InAlP<sub>2</sub> (P-4m2) containing 1.4×10²¹ C atoms/cm³ in place of 12.5% of the In atoms, ordered alloy, periodic neutral dopants, undoped r2SCAN lattice parameters, site sym. m, w/o SOC by r2SCAN (remark: not checked against measurements; another form is close in energy, and other methods may prefer it) => energy of the conduction valley at 0.21 along Γ→Z above the CBM, undoped host 0.134 eV, change upon doping in the energy offset from the CBM of the conduction valley at fractional position 0.21 on the path from Γ to Z 0.002 eV, E<sub>c</sub>(R) − E<sub>CBM</sub> in the undoped host 0.267 eV
InAlP<sub>2</sub> (P-4m2) with a substitutional Si concentration of 6.8×10²⁰/cm³ (6.25% of Al lattice sites), ordered alloy, periodically repeated neutral dopants, lattice constants fixed at the undoped r2SCAN values, no SOC by r2SCAN (remark: not checked against measurements) => energy of the conduction valley at 0.21 along Γ→Z above the CBM, undoped host 0.133 eV, change upon doping in the energy offset from the CBM of the conduction valley at fractional position 0.21 on the path from Γ to Z -0.040 eV, E<sub>c</sub>(R) − E<sub>CBM</sub> in the undoped host 0.264 eV, change on doping of the conduction-band valley energy at R relative to E<sub>C</sub> -0.010 eV
InAlP<sub>2</sub> (P-4m2) containing 1.4×10²¹ Si atoms/cm³ in place of 12.5% of the In atoms, ordered alloy, periodically repeated neutral dopants, lattice constants fixed at the undoped r2SCAN values, no SOC by HSE06 on r2SCAN geometries (remark: not checked against measurements) => energy of the conduction valley at 0.21 along Γ→Z above the CBM, undoped host 0.135 eV, change upon doping in the energy offset from the CBM of the conduction valley at fractional position 0.21 on the path from Γ to Z -0.001 eV, E<sub>c</sub>(R) − E<sub>CBM</sub> in the undoped host 0.323 eV, change on doping of the conduction-band valley energy at R relative to E<sub>C</sub> -0.090 eV